Nb₂Mn₅AlB₂ (space group P4/mbm) by r2SCAN with spin–orbit coupling -> magnetic anisotropy constant 1.43 MJ/m³, magnetic anisotropy energy 0.26 meV per magnetic atom, magnetic anisotropy field 4.9 T, magnetic hardness parameter 1.82, bound on the energy product 108 kJ/m³
Hf₃Fe₈Si (space group R3m) by r2SCAN with spin–orbit coupling -> magnetic anisotropy constant -0.21 MJ/m³, magnetic anisotropy energy -0.027 meV per magnetic atom